First-principles data

When Ga3 Rh4 Sc1 (R-3m, rhombohedral) is calculated with PBEsol, the bulk modulus B is 198 GPa. When Au7 Mn5 (C2/m, monoclinic) is calculated with MACE-MPA-0 (machine-learned potential), the bulk modulus B is 111 GPa.